DFT results

Task: estimate the DFT (r2SCAN) result for SrPt2GeSb (space group P21/m).
Answer: field gradient Vzz (Sr) -2.09 ×10²¹ V/m², field gradient's asymmetry (Sr) 0.61, quadrupole coupling size (Sr) 15.4 MHz, highest NQR line (Sr) 2.49 MHz, field gradient Vzz (Ge) -6.03 ×10²¹ V/m² and field gradient's asymmetry (Ge) 0.29

Q: What does r2SCAN+rVV10 give for RbLiAgBr3 (space group P21/m)?
A: The field gradient Vzz (Rb) is -1.36 ×10²¹ V/m², the field gradient's asymmetry (Rb) is 0.40, the quadrupole coupling size (Rb) is 4.38 MHz, the highest NQR line (Rb) is 2.25 MHz, the field gradient Vzz (Li) is 0.04 ×10²¹ V/m² and the field gradient's asymmetry (Li) is 0.40.

Task: estimate the DFT (r2SCAN) result for Sr2RhCu2 (space group Immm).
Answer: field gradient Vzz (Sr) -4.90 ×10²¹ V/m², field gradient's asymmetry (Sr) 0.04, quadrupole coupling size (Sr) 36.1 MHz, highest NQR line (Sr) 6.02 MHz, field gradient Vzz (Rh) -6.19 ×10²¹ V/m² and field gradient's asymmetry (Rh) 0.20

Task: estimate the r2SCAN+rVV10 result for GaSnBi2 (space group P4/mmm).
Answer: field gradient Vzz (Ga) -0.01 ×10²¹ V/m², field gradient Vzz (Sn) 0.84 ×10²¹ V/m², field gradient's asymmetry (Sn) 0.00, field gradient Vzz (Bi) -15.6 ×10²¹ V/m², field gradient's asymmetry (Bi) 0.25 and quadrupole coupling size (Bi) 159 MHz